Computed values

At the HSE06 level, Fe5Li (P4/mmm) shows a volume per atom of 13.2 Å³ per atom.
According to PBEsol, Al2CO (P-4m2) has a volume per atom of 11.1 Å³ per atom.